First-principles data

Crystal & Space group & Case & Method & Remark & Result & lab value \\
\hline
SiH4 adsorbed on amorphous SiO2 with 4.1 OH per nm² & - & coverage 0.69 per nm², intact & rev-vdW-DF2//r2SCAN+rVV10 & the same calculation in r2SCAN+rVV10 missed its lab check; one small patch, and a learned potential made the glass; the surface is metastable, as it has a lower form & adsorption energy (negative if bound) -0.31 eV & - \\
wurtzite GaN & P63mc & - & r2SCAN meta-GGA & - & a-axis length 3.189 Å; c-axis lattice parameter 5.193 Å & a = 3.189, c = 5.186 Å (wurtzite, 298 K) \\
hexagonal C & P6_3/mmc, no. 194 & graphite-type structure, uniaxial tension along [2-1-10], all other stress components relaxed & r2SCAN+rVV10 & this method missed its lab check & theoretical tensile strength, taken at the first true-stress peak 121.2 GPa; σ_ideal/E 0.113 & - \\
NH2/NH-terminated amorphous Si3N4 (4.3 NH2/nm², 4.3 NH/nm²) & - & tricarbonyl(trimethylenemethane)ruthenium adsorbed on a full inhibitor layer of butanal (bound by butanal → C4H8O*; 0.9 per nm²), slab cell with a surface area of 1.16 nm² & transition-state theory on HSE06-D3(BJ)//r2SCAN+rVV10 & not checked against measurements; one patch of a glass that a learned potential made; the slab has a lower form; with estimated vibrations & Arrhenius activation energy of molecular desorption at 250 °C 0.71 eV; log10(k_des/s⁻¹) for molecular desorption at 150 °C 9.1; log10(k_des/s⁻¹) for molecular desorption at 250 °C 10.7; log10(k_des/s⁻¹) for molecular desorption at 350 °C 11.8 & - \\
(-111)-oriented monoclinic HfO2 after surface hydroxylation (2.3 × 10¹⁴ terminal and 2.3 × 10¹⁴ bridging OH groups/cm²) & - & surface Hf atom (bonded to 6 O, and to O of the adsorbate; 2.0 Å below the adsorbate-free surface's top heavy atom) beside intact adsorbed hexafluoroacetylacetone (enol), surface coverage 0.76 nm⁻² & PBEsol ΔSCF on r2SCAN+rVV10 geometries & its lab check passed, but had no case like this; at best metastable, as a reacted form is lower; a bond of the surface opens; less sure for a transition metal in a compound & Hf 4f7/2 binding energy shift relative to the substrate peak 0.04 eV & - \\
gaseous Ge(SiMe3)Cl3⁺ & - & doublet, cation of: trichloro(trimethylsilyl)germane & ωB97X-D3(BJ) & - & Hirshfeld atomic charge of Ge 0.43 e; Hirshfeld charge on the trimethylsilyl ligand 0.59 e; Hirshfeld atomic charge of each Cl -0.01 e; integrated spin density on the Ge atom (Hirshfeld partitioning) 0.30; Hirshfeld spin population on the trimethylsilyl ligand 0.36; unpaired spin population on each chlorine from Hirshfeld analysis 0.11 & - \\
polar orthorhombic Hf0.5Zr0.5O2 (space group 29) with a cation-site Ce fraction of 6.25% & - & in-plane cell vectors of the polar phase's (111) plane scaled by 0% biaxial strain, own orientation of lowest energy, one special quasi-random Hf15Zr15Ce2O64 cell & DFT (PBEsol) & not checked against measurements & shortest lattice parameter of the pseudocubic cell 5.067 Å; second-longest pseudocubic lattice parameter 5.088 Å; max(apc, bpc, cpc) 5.255 Å & - \\
amorphous InGaZnO4 of low density (5.24 g/cm³) & - & O atom (bonded to 1 In and 2 Ga; 3.54 Å from the defect) at an O vacancy holding one H (charge +1; as H on metal; the missing O was bonded to 2 In, 1 Ga and 1 Zn; nearest metals Ga at 1.8 Å, Zn at 2.0 Å, In at 2.5 Å, In at 3.1 Å and In at 3.7 Å) & r2SCAN meta-GGA & such values missed their lab check; a learned potential made the glass & ¹⁷O NMR quadrupolar coupling parameter C_Q 5.49 MHz; EFG tensor asymmetry 0.08 & - \\
freestanding (110) film of cubic-phase CeO2 (fluorite, space group Fm-3m) with a thickness of 3 cation layers & - & nothing adsorbed on either face & one-shot HSE06 on r2SCAN+rVV10 orbitals and geometries & this method missed its lab check; the k-mesh can miss a band edge & depth of the bulk valence band maximum below the average of the two surface vacuum levels 5.83 eV & - \\
beta-Ga2O3 & - & Se_O, O_3c site (2 oct. Ga nearest neighbors), charge-neutral, defect conc. 1E20/cm³ & r2SCAN + T-matrix and Boltzmann transport & this method missed its lab check & defect contribution to the mean phonon scattering rate at 1.5 THz 1.1 ns⁻¹; defect contribution to the mean phonon scattering rate at 2 THz 4.8 ns⁻¹; defect contribution to the mean phonon scattering rate at 3 THz 36 ns⁻¹; defect contribution to the mean phonon scattering rate at 4 THz 93 ns⁻¹; defect contribution to the mean phonon scattering rate at 6 THz 79 ns⁻¹ & - \\
bare copper(111) & - & reaction RuO4 → RuO3* + O* at a full inhibitor layer of 1,2,4-triazole (bound by triazole → C2H2N3* + ½ H2; 5.4 per nm²), less one molecule per cell,, slab cell with a surface area of 1.48 nm² & r2SCAN+rVV10 & not checked against measurements; the inhibitors move aside, over an unknown barrier & ΔE_rxn (separated reactants → adsorbed products) -2.91 eV & - \\
CH3NH2 adsorbed on Si-terminated C49-TiSi2(021) (axes a < c < b) & - & - & optB88-vdW//rev-vdW-DF2 & the same calculation in rev-vdW-DF2 missed its lab check on binding energies & ΔG_ads (harmonic approximation, 200 °C, 10 Pa) 0.24 eV; ΔG_ads (harmonic approximation, 300 °C, 10 Pa) 0.48 eV; ΔG_ads (harmonic approximation, 400 °C, 10 Pa) 0.71 eV & - \\